Relaxed structures from a DFT study of Mg on In's site next to Mo on In's site in In2O3 (Ia-3); on the In site with 6 O at a mean 2.18 Å and the In site with 6 O at a mean 2.19 Å

They can include metastable forms, forms that only their symmetry keeps from distorting, and reference structures, such as a clean host or a free molecule. Many lattices were held, and may come from another functional. Learned potentials proposed many of the starting structures, and made any amorphous part.

A supercell with the defect (62 In, 1 Mg, 1 Mo and 96 O atoms, charge +1, net moment 1 μB), relaxed in HSE06:
160
Lattice="0 -10.157 -10.157 0 -10.157 10.157 -10.157 0 10.157" pbc="T T T"
In -2.169 -10.167 -7.64
In -0.01 -7.637 -7.29
O -0.966 -11.578 -6.412
O -1.437 -8.817 -6.033
In -2.535 -12.353 -5.086
In -0.007 -10.155 -5.07
O -1.42 -13.891 -4.103
O -3.725 -8.807 -4.102
O -4.129 -11.574 -3.732
O -0.964 -6.486 -3.737
O -1.361 -11.129 -3.648
In 0 -12.697 -2.88
In -2.195 -15.237 -2.542
In -2.903 -10.16 -2.538
In -2.191 -5.072 -2.535
In -0.059 -17.794 -2.225
In -5.065 -12.725 -2.203
In -0.001 -7.616 -2.197
O -6.539 -11.068 -1.513
O -3.728 -14.268 -1.416
O -1.366 -9.187 -1.421
O -0.963 -13.824 -1.339
O -4.137 -8.746 -1.343
O -0.965 -3.655 -1.323
O -1.421 -16.582 -0.977
O -3.722 -11.508 -0.969
O -1.422 -6.425 -0.975
In -0.003 -15.255 0.002
In -5.075 -15.238 0.008
In -2.543 -13.045 0.003
In -7.676 -12.335 0.012
In -0.004 -10.156 -0.007
In -5.084 -10.144 0.018
In -2.542 -7.958 0.001
In -0.009 -5.089 0.013
In -2.538 -2.87 0.016
Mg -0.104 -0.106 0.04
O -3.645 -16.587 0.973
O -1.434 -11.502 0.967
O -6.528 -8.804 0.95
O -3.66 -6.423 0.969
O -1.427 -1.358 0.967
O -0.932 -18.928 1.332
O -4.11 -13.812 1.343
O -6.061 -11.564 1.302
O -0.976 -8.74 1.343
O -4.107 -3.655 1.346
O -1.338 -14.266 1.423
O -8.842 -11.104 1.379
O -3.744 -9.181 1.421
O -6.407 -6.034 1.428
O -1.342 -4.12 1.427
In -5.081 -7.615 2.202
In -0.003 -2.517 2.181
In -2.883 -15.242 2.537
In -7.318 -10.164 2.526
In -2.198 -10.158 2.534
In -2.882 -5.076 2.539
In -5.084 -12.692 2.872
In -0.011 -7.61 2.875
In -5.073 -2.541 2.88
O -3.729 -11.132 3.649
O -4.113 -16.664 3.74
O -1.339 -16.205 3.654
O -6.421 -14.27 3.658
O -9.185 -13.812 3.73
O -0.948 -11.569 3.748
O -8.82 -9.18 3.673
O -6.059 -8.745 3.719
O -4.11 -6.501 3.735
O -1.347 -6.051 3.657
O -6.416 -4.106 3.661
O -3.735 -0.975 3.655
O -3.655 -13.894 4.102
O -6.498 -11.504 4.089
O -1.431 -8.806 4.102
O -8.743 -6.406 4.103
O -3.658 -3.738 4.112
In -2.539 -17.43 5.076
In -5.075 -15.238 5.073
In -0.003 -15.218 5.075
In -7.619 -13.042 5.075
In -2.537 -12.358 5.075
In -5.073 -10.156 5.074
In -0.029 -10.123 5.078
In -7.62 -7.959 5.077
In -2.552 -7.27 5.074
In -5.077 -5.09 5.076
In -0.007 -5.067 5.066
In -7.583 -2.884 5.088
In -5.077 -0.016 5.06
O -6.489 -16.634 6.063
O -1.411 -13.879 6.064
O -8.739 -11.509 6.053
O -3.642 -8.82 6.057
O -6.511 -6.417 6.056
O -6.048 -13.831 6.42
O -4.077 -11.573 6.42
O -9.185 -8.739 6.429
O -0.975 -6.504 6.404
O -6.041 -3.668 6.424
O -3.727 -16.203 6.499
O -8.814 -14.284 6.511
O -1.29 -11.133 6.494
O -6.414 -9.184 6.496
O -3.738 -6.051 6.503
O -8.809 -4.007 6.505
O -6.551 -19.438 6.561
In -5.065 -17.752 7.285
In -0.016 -12.682 7.334
In -5.071 -7.622 7.285
In -7.278 -15.247 7.616
In -7.958 -10.156 7.617
In -2.839 -10.144 7.638
In -7.277 -5.065 7.624
In -5.071 -12.69 7.952
O -8.813 -16.319 8.733
O -3.728 -14.253 8.736
O -6.417 -11.126 8.737
O -8.815 -6.033 8.727
O -6.033 -16.635 8.813
O -9.187 -11.575 8.815
O -1.252 -9.209 8.765
O -4.071 -8.729 8.821
O -6.049 -6.484 8.815
O -9.166 -1.326 8.767
O -8.418 -19.105 8.909
O -6.51 -13.896 9.178
O -3.652 -11.493 9.176
O -8.742 -8.806 9.188
O -6.495 -3.682 9.183
In -7.57 -17.394 10.165
In -5.065 -15.214 10.159
In -7.617 -12.353 10.154
In -5.066 -10.155 10.156
In -2.488 -7.991 10.185
In -7.615 -7.271 10.156
O -8.737 -13.907 11.128
O -6.497 -8.812 11.138
O -8.743 -3.742 11.123
O -9.164 -16.68 11.481
O -6.053 -11.577 11.505
O -9.182 -6.506 11.501
O -8.82 -11.131 11.574
O -3.734 -9.193 11.589
O -6.42 -6.05 11.579
In -10.155 -12.696 12.348
In -5.07 -7.625 12.353
In -7.96 -15.232 12.704
In -7.281 -10.159 12.688
In -7.963 -5.075 12.693
O -8.825 -9.199 13.83
O -9.17 -13.777 13.914
O -6.061 -8.745 13.921
O -6.52 -11.501 14.273
O -8.743 -6.426 14.267
In -7.64 -7.964 15.224
O -8.534 -11.327 16.391
O -9.185 -8.788 16.617
Mo -7.936 -10.154 17.809
